Calculated properties

When SrCa2CdO4 in Cmmm is calculated with HSE06, the computed E_gap is 4.04 eV.
We ran r2SCAN on Na5HfAs3 in P2_1/c and found that its density is 3.94 g/cc, its decomposition energy (negative if stable) is -15 meV atom⁻¹ and its cohesive energy per atom is 3.01 eV per atom.
We ran r2SCAN on Bi2Hg3Se2Cl8 in C2/m (remark: without LO-TO splitting) and found that its top zone-centre optical mode is 259 cm-1.
We ran r2SCAN+rVV10 on BaAg2SiSe4 in I-42m and found that its atomic volume is 25.7 Å³/atom.
We ran r2SCAN on BaYCuAs2 in R3m and found that its enthalpy of formation is -1.24 eV per atom.
When Cs2S2O6 (hexagonal) is measured, the density is 3.503 g/cm³ (293 K, X-ray). When Cs2S2O6 (cesium dithionate) in P6_3mc is calculated with r2SCAN, the density is 3.47 g/cc, the decomposition energy (negative if stable) is 18 meV atom⁻¹ and the cohesive energy per atom is 4.22 eV per atom.
When RbNbO2Br2 in Amm2 is calculated with r2SCAN, the net spin moment is 0.00 μ_B/atom.
When Ti3Co3B2P in P-62m is calculated with r2SCAN, the decomposition energy (negative if stable) is 77 meV atom⁻¹ and the density of states at the Fermi energy is 0.30 per eV per atom.